PBE+D3(BJ) gives monoclinic ordered Al2Se1.5Te1.5 [P2/m] (under biaxial strain of -1.5% in the (001) plane) a computed bandgap of 0.00 eV. r²SCAN+rVV10 predicts that monoclinic manganese dibromide [C2/m] has a maximum local spin moment of 4.494 Bohr magnetons. When MnBr2 (trigonal, P-3m1) is measured, the ordered moment is 5 μB (for Mn, 1.35 K).